Simulation summary

Sc<sub>4</sub>InSe<sub>6</sub> in P2<sub>1</sub>/m; r²SCAN+rVV10; density of states within about 0.4 eV of the Fermi level: 0.301 states/eV per atom
ZrNi<sub>8</sub>Zn<sub>3</sub> in P3m1, Cd<sub>Zn</sub> defect (next to 12 Ni, 1 Zn and 3 Zr), sublattice concentration 1/9; N12; density of states within about 0.4 eV of the Fermi level: 0.974 states/eV per atom
TiTaNiAu in P4mm, Cu<sub>Ni</sub> defect, sublattice concentration 1/8; GGA-PBEsol; density of states within about 0.4 eV of the Fermi level: 0.539 states/eV per atom
BiAsSe in Pnma, Te<sub>As</sub> defect, sublattice concentration 1/8; r²SCAN+SOC; density of states within about 0.4 eV of the Fermi level: 0.207 states/eV per atom
Fe<sub>5</sub>Al<sub>4</sub>Si in P4/mmm, neutral Si<sub>Al</sub> defect (8-fold site), simulation box of 40 atoms; GGA-PBEsol (remark: doubtful); density of states within about 0.4 eV of the Fermi level: 0.985 states/eV per atom; spin polarisation near the Fermi level: -42.49 %; net spin moment of the cell: 9.208 μB; largest spin moment on one atom: 0.738 μB
Ti<sub>15</sub>PtC<sub>10</sub> in R3m; GGA-PBEsol; density of states within about 0.4 eV of the Fermi level: 0.528 states/eV per atom
Lu<sub>3</sub>NiGa<sub>2</sub>Ge<sub>3</sub> in P-62m; r²SCAN; density of states within about 0.4 eV of the Fermi level: 0.430 states/eV per atom
V15Al in Pm-3m; r²SCAN; density of states within about 0.4 eV of the Fermi level: 1.388 states/eV per atom
manganese ditelluride (MnTe<sub>2</sub>) in Cmcm, Nb<sub>Mn</sub> defect, sublattice concentration 1/8; MS0; density of states within about 0.4 eV of the Fermi level: 0.304 states/eV per atom; spin polarisation near the Fermi level: -10.44 %; net spin moment of the cell: 2.409 μB; largest spin moment on one atom: 3.612 μB
Sc<sub>2</sub>Ir<sub>3</sub>Sn<sub>2</sub> in R3m, neutral Sn<sub>Ir</sub> defect (site 2 of 3), simulation box of 28 atoms; HSE; density of states within about 0.4 eV of the Fermi level: 0.204 states/eV per atom
ordered TiSi<sub>0.5</sub>Ge<sub>1.5</sub> in C222, neutral v<sub>Ge</sub> defect (10-fold site), simulation box of 36 atoms; GGA-PBEsol; density of states within about 0.4 eV of the Fermi level: 0.481 states/eV per atom
Zr<sub>2</sub>NbSi<sub>2</sub> in P4/mbm, neutral H<sub>i</sub> defect, simulation box of 30 atoms; r²SCAN; density of states within about 0.4 eV of the Fermi level: 0.398 states/eV per atom
full-Heusler FeCo<sub>2</sub>Ge, Mn<sub>Ge</sub> defect, sublattice concentration 1/8; r²SCAN; density of states within about 0.4 eV of the Fermi level: 0.209 states/eV per atom; spin polarisation near the Fermi level: 58.32 %; net spin moment of the cell: 51 μB; largest spin moment on one atom: 3.618 μB
Cu<sub>2</sub>Ni<sub>3</sub>Ge<sub>2</sub> in R-3m, neutral H<sub>i</sub> defect, simulation box of 28 atoms; GGA-PBEsol; density of states within about 0.4 eV of the Fermi level: 0.421 states/eV per atom
Y<sub>3</sub>Zr<sub>2</sub>N<sub>4</sub> in P-3m1, neutral v<sub>Y</sub> defect (6-fold site), simulation box of 36 atoms; DFT-LDA; density of states within about 0.4 eV of the Fermi level: 0.466 states/eV per atom
LaIrAl<sub>2</sub> in R3m; HSE; density of states within about 0.4 eV of the Fermi level: 0.554 states/eV per atom
Ti<sub>3</sub>NbGe<sub>8</sub> in C222, neutral Ge<sub>Ti</sub> defect (site 1 of 2), simulation box of 24 atoms; GGA-PBEsol; density of states within about 0.4 eV of the Fermi level: 0.380 states/eV per atom
SrNi<sub>4</sub>O<sub>8</sub> in R-3m, Be<sub>O</sub> defect (site 1 of 2), sublattice concentration 1/16; N12; density of states within about 0.4 eV of the Fermi level: 0.379 states/eV per atom; spin polarisation near the Fermi level: 29.35 %; net spin moment of the cell: 6.242 μB; largest spin moment on one atom: 1.486 μB
Hf2V3Rh in R-3m, Y substituting for Hf, 1 in 8; MVS (remark: doubtful: the average over energy may be far from the value at the Fermi level itself, and can even change the other way); density of states within about 0.4 eV of the Fermi level: 0.873 states/eV per atom
LaAuSi in P6<sub>3</sub>/mmc; r²SCAN; density of states within about 0.4 eV of the Fermi level: 0.481 states/eV per atom
CoNiCuAl<sub>2</sub> in P3m1, neutral v<sub>Cu</sub> defect, simulation box of 30 atoms; r²SCAN+rVV10; density of states within about 0.4 eV of the Fermi level: 0.591 states/eV per atom
TiRhPdGa in I-4m2, Pb<sub>Ga</sub> defect, sublattice concentration 1/8; rMS-RPBEl; density of states within about 0.4 eV of the Fermi level: 0.557 states/eV per atom
YScPt4Al2 in P-6m2, neutral Al vacancy, 32-atom cell; GGA-PBEsol; density of states within about 0.4 eV of the Fermi level: 0.486 states/eV per atom
NbRhPtPd in I-4m2; r²SCAN+SOC; density of states within about 0.4 eV of the Fermi level: 0.636 states/eV per atom
ScTiNi<sub>4</sub>Al<sub>2</sub> in P4/mmm, In<sub>Al</sub> defect (14-fold site), sublattice concentration 1/8; r²SCAN+SOC; density of states within about 0.4 eV of the Fermi level: 0.637 states/eV per atom
Sc<sub>2</sub>ZrAlC in P4/mmm, B<sub>C</sub> defect, sublattice concentration 1/6; GGA-PBEsol; density of states within about 0.4 eV of the Fermi level: 0.397 states/eV per atom
ordered Zr<sub>0.5</sub>Ti<sub>0.5</sub>Te<sub>2</sub> in P2/m, Na<sub>Zr</sub> defect, sublattice concentration 1/4; SCAN+rVV10; density of states within about 0.4 eV of the Fermi level: 0.387 states/eV per atom
Pd<sub>3</sub>Au<sub>2</sub>Al in C2/m, neutral v<sub>Au</sub> defect (site 3 of 3), simulation box of 36 atoms; r²SCAN+SOC; density of states within about 0.4 eV of the Fermi level: 0.294 states/eV per atom
diplatinum silicide (Pt<sub>2</sub>Si) in P31m, Mg<sub>Si</sub> defect (site 1 of 2), sublattice concentration 1/9; HSEsol; density of states within about 0.4 eV of the Fermi level: 0.218 states/eV per atom
NbIrNiZn in I-4m2, Pt substituting for Ni, 1 in 8; HSE12 (remark: doubtful: the average over energy may be far from the value at the Fermi level itself, and can even change the other way); density of states within about 0.4 eV of the Fermi level: 0.165 states/eV per atom
L1₁-ordered PtCu, Ti<sub>Pt</sub> defect, sublattice concentration 1/16; HSE; density of states within about 0.4 eV of the Fermi level: 0.376 states/eV per atom
TiTaRuCo in Pmmm, Fe<sub>Co</sub> defect, sublattice concentration 1/8; r²SCAN; density of states within about 0.4 eV of the Fermi level: 0.502 states/eV per atom; spin polarisation near the Fermi level: 47.23 %; net spin moment of the cell: 13.11 μB; largest spin moment on one atom: 1.696 μB